Fe4IrTi (F-43m, #216) | rVV10 | D(E) averaged from about 0.2 eV below to about 0.2 eV above E_F 1.225 states/eV per atom | spin polarization P close to the Fermi level -22.95 % | G_VRH 98.37 GPa | polycrystalline Young's modulus (Hill) 252.5 GPa | c11 291.9 GPa | c12 145.4 GPa
C4H12Si (Pnma, #62), at 6 GPa | r2SCAN+D3(BJ) | electron effective mass 0.61 m0